CsRbPdBr3Cl3 [C2] by r2SCAN (remark: doubtful: the cell and its end members may not have kept one structure) => enthalpy of mixing ΔH_mix from the F-43m end members CsRbPdCl6 and CsRbPdBr6 3.546 meV per atom